Calculated properties

Q: What does PBEsol give for CuAu-ordered GaAs0.5P0.5 (+2% biaxial strain parallel to (001))?
A: The calculated lowest direct band-gap energy E_dir is 0.692 eV.
In the lab, GaAs0.5P0.5 (alloy, F-43m) shows a smallest direct gap of 2.04 eV (polycrystal, 1e+17 carriers per cm³, 300 K, electroreflectance).

Task: estimate the GW (G0W0 from PBE) result for WZ AlAs (+3% biaxial strain parallel to (0001)).
Answer: calculated lowest direct band-gap energy E_dir 1.833 eV
When unstrained AlAs (F-43m) is measured, the smallest direct gap is 3.13 eV (Γ point).